First-principles data

formula; symmetry; functional; remark; mixing energy relative to Cd6SnO8 and Zn6SnO8 in the Fm-3m structure [meV atom⁻¹]
ZnCd5SnO8; Immm; HSEsol; doubtful: it includes the strain energy of another functional's geometry; 22.86